Calculated properties

rhombohedral perovskite LaCuO3 by r2SCAN+U → shear modulus G 71 GPa, Young modulus 187 GPa
Hf4Ru5Si [R-3m] by r2SCAN meta-GGA → shear modulus G 109 GPa, Young modulus 280 GPa
Hf2Zr2TiC3N2 [P-6m2] by r2SCAN meta-GGA → shear modulus G 156 GPa, Young modulus 387 GPa
RhPtSi2 [P2_1/m] by r2SCAN meta-GGA → shear modulus G 101 GPa, Young modulus 261 GPa
SrCu9Si4 [I4/mcm] by r2SCAN meta-GGA → shear modulus G 77 GPa, Young modulus 195 GPa
CsRbC2O4 [Pmc2_1] by r2SCAN+rVV10 → shear modulus G 10 GPa, Young modulus 26 GPa
Nb3Pd7Te2 [Immm] by r2SCAN meta-GGA → shear modulus G 30 GPa, Young modulus 73 GPa
Na2Sn3ON2 [Cm] by r2SCAN+rVV10 → shear modulus G 23 GPa, Young modulus 61 GPa
Cu2S3 [C2] by r2SCAN+rVV10 → shear modulus G 34 GPa, Young modulus 90 GPa
K3SbO4 [P-1] by r2SCAN+rVV10 → shear modulus G 22 GPa, Young modulus 57 GPa
RbNiO2 [C2/m] by r2SCAN+U → shear modulus G 16 GPa, Young modulus 43 GPa
Ga14Se19 [C2] by r2SCAN+rVV10 → shear modulus G 22 GPa, Young modulus 53 GPa